When chromium in an interstitial position in alpha-aluminium trifluoride (R-3c, rhombohedral) is calculated with r2SCAN with HSE06 band edges (remark: a lower state may be missing; the guest may have taken a host atom's site; a further charge may be stable), the lowest thermodynamically stable charge state is -1 e. We ran r2SCAN with HSE06 band edges on a substitutional rhenium impurity at the aluminum site in Y₃Al₅O₁₂ garnet (on the 16a site with 6 O neighbours at a mean 1.92 Å) and found that its lowest thermodynamically stable charge state is -2 e. We ran HSE06 hybrid DFT on a substitutional hydrogen impurity at the antimony site in ordered AlSb₀.₇₅As₀.₂₅ (P-43m, cubic) (an ordered alloy) (remark: a charge may not be stable; a further charge may be stable) and found that its lowest thermodynamically stable charge state is -2 e. We ran HSE06 hybrid DFT on Ge on S's site in galena (PbS) (Fm-3m) (remark: a lower state may be missing; a further charge may be stable; this method missed its lab check) and found that its lowest thermodynamically stable charge state is -2 e. We ran r2SCAN with HSE06 band edges on manganese in an interstitial position in ordered Hf₀.₅Zr₀.₅O₂ (P-1, triclinic) (an ordered alloy) (remark: a lower state may be missing; a charge may not be stable; the carriers may be the host's own) and found that its lowest thermodynamically stable charge state is -2 e. When copper in an interstitial position in luzonite Ga₀.₇₅Al₀.₂₅As (an ordered alloy) is calculated with r2SCAN with HSE06 band edges (remark: a lower state may be missing; the guest may have taken a host atom's site), the lowest thermodynamically stable charge state is -1 e. We ran DD-RSH-CAM on Ca on Mo's site in 3R-MoS2 (R3m) (remark: a further charge may be stable; a charge may not be stable) and found that its lowest thermodynamically stable charge state is -3 e. When a substitutional gold impurity at the aluminum site in ordered In₀.₂₅Al₀.₇₅As (P-43m, cubic) (an ordered alloy) is calculated with r2SCAN with HSE06 band edges (remark: a further charge may be stable), the lowest thermodynamically stable charge state is -2 e. We ran DD-RSH-CAM on a substitutional rhodium impurity at the germanium site in ordered GeSe₀.₂₅S₀.₇₅ (P-1, triclinic) (an ordered alloy, on the 2i site with 2 S + 1 Se neighbours at a mean 2.48 Å) (remark: a lower state may be missing; a charge may not be stable; a further charge may be stable) and found that its lowest thermodynamically stable charge state is -3 e. We ran r2SCAN with HSE06 band edges on a substitutional gold impurity at the magnesium site in rutile magnesium difluoride (remark: a further charge may be stable; this method missed its lab check) and found that its lowest thermodynamically stable charge state is -3 e. We ran HSE06 hybrid DFT on a substitutional boron impurity at the antimony site in stibnite diantimony trisulfide (Pnma, orthorhombic) (on the 4c site with 6 S neighbours at a mean 2.84 Å) (remark: a further charge may be stable; a lower state may be missing) and found that its lowest thermodynamically stable charge state is -2 e. We ran r2SCAN with HSE06 band edges on platinum in an interstitial position in bixbyite lanthanum sesquioxide (remark: a lower state may be missing; the guest may have taken a host atom's site; a further charge may be stable) and found that its lowest thermodynamically stable charge state is -2 e. We ran HSE06 hybrid DFT on F on P's site in InAlP2 (P-4m2) (remark: a charge may not be stable; a further charge may be stable) and found that its lowest thermodynamically stable charge state is -2 e. We ran r2SCAN with HSE06 band edges on a substitutional indium impurity at the carbon site in silicon carbodiimide nitride (Aea2, orthorhombic) (remark: the carriers may be the host's own; a charge may not be stable; a further charge may be stable; this method missed its lab check) and found that its lowest thermodynamically stable charge state is -3 e. When argon in an interstitial position in hexagonal germanium(IV) oxide is calculated with DD-RSH-CAM (remark: the carriers may be the host's own; a lower state may be missing; this method missed its lab check), the lowest thermodynamically stable charge state is 0.00 e. We ran HSE06 hybrid DFT on Cr on Pb's site in Pb2ZrTiO6 (R3m) (on the 3a site with 9 O neighbours at a mean 2.77 Å) (remark: a lower state may be missing; a charge may not be stable; the carriers may be the host's own; this method missed its lab check) and found that its lowest thermodynamically stable charge state is -2 e. When a substitutional platinum impurity at the molybdenum site in 2H-molybdenum(IV) telluride is calculated with DD-RSH-CAM (remark: a charge may not be stable), the lowest thermodynamically stable charge state is -2 e. When a substitutional vanadium impurity at the tantalum site in ferroelectric lithium metatantalate (R3c, rhombohedral) is calculated with r2SCAN with HSE06 band edges (remark: this method missed its lab check), the lowest thermodynamically stable charge state is -3 e. We ran HSE06 hybrid DFT on a substitutional iridium impurity at the gallium site in cubic gallium monophosphide and found that its lowest thermodynamically stable charge state is -2 e. We ran HSE06 hybrid DFT on carbon in an interstitial position in 3R-indium(II) selenide (remark: a lower state may be missing; this method missed its lab check) and found that its lowest thermodynamically stable charge state is -1 e. When K on Li's site in ferroelectric LiNbO3 (R3c) is calculated with HSE06 hybrid DFT (remark: a further charge may be stable), the lowest thermodynamically stable charge state is 0.00 e. We ran r2SCAN with HSE06 band edges on Ge on Zr's site in PbZrO3 (Pbam) (remark: a further charge may be stable) and found that its lowest thermodynamically stable charge state is -2 e. We ran r2SCAN+rVV10 with HSE06 band edges on interstitial Cr in ZnTe (F-43m) (remark: a lower state may be missing; the guest may have taken a host atom's site) and found that its lowest thermodynamically stable charge state is -1 e. When a substitutional platinum impurity at the gallium site in ordered Ga₀.₇₅Al₀.₂₅P (P-43m, cubic) (an ordered alloy) is calculated with DD-RSH-CAM (remark: a charge may not be stable), the lowest thermodynamically stable charge state is -3 e.